Crystal  Space group  System  Functional  Strain normal to the (0001) plane [%]
Al2B3P4As  R3m, No. 160  -1% biaxial strain in the (0001) plane  r²SCAN  0.331
Fe5Co2Ni  R3m, No. 160  +1.2% biaxial strain in the (0001) plane  r²SCAN  -0.631
Sc6AsN5  P31m, No. 157  +1% biaxial strain in the (0001) plane  HSE  -1.638
Mg3CdZn3O7  R3m, No. 160  +1.2% biaxial strain in the (0001) plane  r²SCAN  -0.859
α-Li3Sb  -  +2.4% biaxial strain in the (0001) plane  GGA-PBEsol  -0.082
V2Pt3S4Se6  P3m1, No. 156  -0.75% biaxial strain in the (0001) plane  r²SCAN+D3(BJ)  1.425
LaInS2  R-3m  +1.5% biaxial strain in the (0001) plane  HSE  -1.331
SiGe3  P3m1, No. 156  +1.5% biaxial strain in the (0001) plane  r²SCAN  -0.376
HfMnC  P-62m, No. 189  -1.6% biaxial strain in the (0001) plane  r²SCAN  0.872
CuGa4MnSe8  R3m, No. 160  +4.5% biaxial strain in the (0001) plane  GGA-PBEsol  -2.961
PtCu5Al4  P3m1, No. 156  -2.4% biaxial strain in the (0001) plane  r²SCAN  1.785
BaSr2RuSb2O6  P3m1, No. 156  +2% biaxial strain in the (0001) plane  r²SCAN  -0.964
Ge3S2Te4  P3m1, No. 156  +1% biaxial strain in the (0001) plane  r²SCAN+rVV10  -0.773
NbSnPtTe6  R3  +2% biaxial strain in the (0001) plane  r²SCAN+rVV10  -2.372
InAl5P3Sb3  P3m1, No. 156  +1.6% biaxial strain in the (0001) plane  r²SCAN  -0.776
PbGeSi  P-3m1, No. 164  -2.4% biaxial strain in the (0001) plane  r²SCAN  4.253